Computed values

crystal & system & functional & remark & result \\
\hline
thermal ALD of CuAl2 on Al-terminated θ-CuAl2(001) from Cu(P(CH3)3)(acac), then AlH(CH3)2 & doses: 10 Pa for 2 s then 100 Pa for 10 s, with 5 s purges, acac: acetylacetonate & a mean-field microkinetic model on RPBE//rev-vdW-DF2 (worse than guessing on published processes) & this model missed its lab check; the precursor already loosens a ligand as it lands; the model has no sink for the precursor's carbon, so any that stays limits growth; saturation is unsure, as dense layers rebuild the surface; the cycles deposit an excess of the co-reactant's metal, with solid Al2O3 favoured; the co-reactant alone keeps depositing its own metal & net GPC (Al, 100 °C) 1.7 atoms/nm²; net GPC (Cu, 100 °C) 0.00 atoms/nm²; net GPC (Al, 200 °C) 320 atoms/nm²; net GPC (Cu, 200 °C) 0.076 atoms/nm²; net GPC (Al, 300 °C) 1100 atoms/nm²; net GPC (Cu, 300 °C) 0.014 atoms/nm² \\
thermal ALD of Al3Ta on Al-terminated Al3Ta(110) from Ta(N(CH3)2)5, then Al(N(CH3)2)3, then H2 & doses: 10 Pa for 2 s then 100 Pa for 10 s then 100 Pa for 10 s, with 5 s purges & a mean-field microkinetic model on optB88-vdW//rev-vdW-DF2 (worse than guessing on published processes) & this model missed its lab check; the model has no sink for the precursor's carbon, so any that stays limits growth; no growth of Al3Ta, with solid C favoured; that may be false, as this functional puts deposition too far uphill; not yet steady & net GPC (Al, 400 °C) 0.053 atoms/nm²; net GPC (Ta, 400 °C) 0.00 atoms/nm² \\
thermal ALD of RhAl on Al/Rh-terminated RhAl(110) from Rh(acac)(CO)2, then Al(CH3)3 & doses: 10 Pa for 2 s then 100 Pa for 10 s, with 5 s purges, acac: acetylacetonate & a mean-field microkinetic model on rev-vdW-DF2 (worse than guessing on published processes) & this model missed its lab check; the model has no sink for the precursor's carbon, so any that stays limits growth; saturation is unsure, as dense layers rebuild the surface; no growth of RhAl, with solid C favoured; that may be false, as this functional puts deposition too far uphill; not yet steady & net GPC (Al, 200 °C) 0.0064 atoms/nm²; net GPC (Rh, 200 °C) 0.013 atoms/nm²; net GPC (Al, 400 °C) 0.00 atoms/nm²; net GPC (Rh, 400 °C) 0.00 atoms/nm² \\
thermal ALD of RuAl on Al-terminated RuAl(100) from Ru(acac)2(CO)2, then Al(N(CH3)2)3, then H2 & doses: 10 Pa for 2 s then 100 Pa for 10 s then 100 Pa for 10 s, with 5 s purges, acac: acetylacetonate & a mean-field microkinetic model on rev-vdW-DF2 (worse than guessing on published processes) & this model missed its lab check; the model has no sink for the precursor's carbon, so any that stays limits growth; saturation is unsure, as dense layers rebuild the surface; no growth of RuAl, with solid Al2O3 favoured; that may be false, as this functional puts deposition too far uphill & net GPC (Al, 200 °C) 0.00 atoms/nm²; net GPC (Ru, 200 °C) 0.00 atoms/nm² \\
CoCl$_2$/AlH(CH$_3$)$_2$ thermal ALD of CoAl (CoCl$_2$ dosed first) on Al/Co-terminated CoAl(110) & doses: 10 Pa for 2 s then 100 Pa for 10 s, with 5 s purges & a mean-field microkinetic model on r²SCAN+rVV10//rev-vdW-DF2 (worse than guessing on published processes) & this model missed its lab check; growth from the precursor alone may be false; the slab's lower magnetic state isn't used; no growth of CoAl, with solid C favoured; that may be false, as this functional puts deposition too far uphill & net GPC (Al, 100 °C) 0.00 atoms/nm²; net GPC (Co, 100 °C) 0.00 atoms/nm² \\
thermal ALD of IrAl on Al/Ir-terminated IrAl(110) from IrCl(CO)3, then Al(CH3)3, then H2 & doses: 10 Pa for 2 s then 100 Pa for 10 s then 100 Pa for 10 s, with 5 s purges & a mean-field microkinetic model on optB88-vdW//rev-vdW-DF2 (worse than guessing on published processes) & this model missed its lab check; growth from the precursor alone may be false; the model has no sink for the precursor's carbon, so any that stays limits growth; saturation is unsure, as dense layers rebuild the surface; self-limited growth, off the film's composition, with solid Al2O3 favoured; not yet steady & net GPC (Al, 100 °C) 0.062 atoms/nm²; net GPC (Ir, 100 °C) 0.17 atoms/nm² \\
thermal ALD of NiAl on Al/Ni-terminated NiAl(110) from Ni(iPr-dad)2, then Al(CH3CH(CH2)CH3)3 & doses: 10 Pa for 2 s then 100 Pa for 10 s, with 5 s purges, iPr-dad: 1,4-diisopropyl-1,4-diazabutadiene & a mean-field microkinetic model on rev-vdW-DF2 (worse than guessing on published processes) & this model missed its lab check; the model has no sink for the precursor's carbon, so any that stays limits growth; the cycles deposit an excess of the co-reactant's metal, with solid C favoured; the co-reactant alone keeps depositing its own metal & net GPC (Al, 400 °C) 280 atoms/nm²; net GPC (Ni, 400 °C) 0.00 atoms/nm² \\
three-step thermal ALD of TiAl on aluminum-terminated γ-phase TiAl(110) with TiI₄, AlCl₃ and H₂ dosed in that order & doses: 10 Pa for 2 s then 100 Pa for 10 s then 100 Pa for 10 s, with 5 s purges & a mean-field microkinetic model on rev-vdW-DF2 (worse than guessing on published processes) & this model missed its lab check; saturation is unsure, as dense layers rebuild the surface; no growth of TiAl, with solid TiCl2 favoured; that may be false, as this functional puts deposition too far uphill & net GPC (Al, 100 °C) 0.00 atoms/nm²; net GPC (Ti, 100 °C) 0.00 atoms/nm² \\
thermally activated (plasma-free) ALD of Al$_3$Ti on Al$_3$Ti(110) with Al termination, exposures in the order Ti(CH$_3$)Cl$_3$, Al(CH$_3$)$_3$, H$_2$ & doses: 10 Pa for 2 s then 100 Pa for 10 s then 100 Pa for 10 s, with 5 s purges & a mean-field microkinetic model on rev-vdW-DF2 (worse than guessing on published processes) & this model missed its lab check; the model has no sink for the precursor's carbon, so any that stays limits growth; saturation is unsure, as dense layers rebuild the surface; no growth of Al3Ti, with solid TiC favoured; that may be false, as this functional puts deposition too far uphill; not yet steady & net GPC (Al, 100 °C) 0.00 atoms/nm²; net GPC (Ti, 100 °C) 0.00 atoms/nm² \\
thermal ALD of Al3Sc on Al/Sc-terminated Al3Sc(111) from Sc(Me-amd)Cp2, then Al(CH3)3 & doses: 10 Pa for 2 s then 100 Pa for 10 s, with 5 s purges, Me-amd: N,N'-dimethylacetamidinate & a mean-field microkinetic model on rev-vdW-DF2 (worse than guessing on published processes) & this model missed its lab check; the model has no sink for the precursor's carbon, so any that stays limits growth; no growth of Al3Sc, with solid C favoured; that may be false, as this functional puts deposition too far uphill & net GPC (Al, 200 °C) 0.00 atoms/nm²; net GPC (Sc, 200 °C) 0.00 atoms/nm² \\